Calculated properties

- Ti on Ru's site in amorphous Ru50Ti50, mean over sites: RPBE on r²SCAN geometries (remark: the same calculation in r2SCAN missed its lab check; a learned potential made the glass; only 2 sites gave a value; sites were chosen for an easy hop of the host's atom) activation energy of the vacancy hop relative to Ru's own (barrier difference less binding) 0.23 eV
- amorphous indium gallium oxide with an atomic In:Ga ratio of 1:2, O atom (of a hydroxyl; neighbours Ga at 1.95 Å (which has 5 O), Ga at 2.06 Å (5 O), In at 2.39 Å (6 O); H at 0.973 Å; 0.97 Å from the defect) at interstitial H (charge +1; as a hydroxyl; nearest metals Ga at 2.3 Å, Ga at 2.4 Å, In at 2.8 Å, Ga at 3.0 Å and Ga at 3.0 Å): r²SCAN with a full core hole (remark: such values missed their lab check; a learned potential made the glass) shift of the onset of the O K-edge absorption (relative to the same atom without the defect) 1.85 eV, shift of the centroid of the O K-edge absorption (relative to the same atom without the defect) 0.56 eV
- monoclinic hafnia (P2_1/c), defect pair of Ca at the Hf position and the O vacancy (Ca_Hf–V_O), O sublattice position coordinated by 3 Hf atoms, mean separation 2.08 Å, total spin magnetization 0 μB (charge state 0), 1 μB (charge state -1), metastable state of the -1 defect: HSE06 mass-weighted displacement ΔQ between the charge states (0/-1) 3.50 amu^½ Å, largest displacement of an atom between the charge states (0/-1) 0.31 Å
- amorphous InGaZnO_x (In/Ga/Zn molar ratio 1/3/2), O atom (neighbours Ga at 1.83 Å (which has 4 O), Ga at 1.88 Å (4 O), Zn at 2.03 Å (4 O)), melt-quench model no. 6, without defects: r²SCAN ΔSCF (remark: not checked against measurements; a learned potential made the glass) core-level O 1s binding-energy shift (relative to its element's mean in the defect-free film) 0.15 eV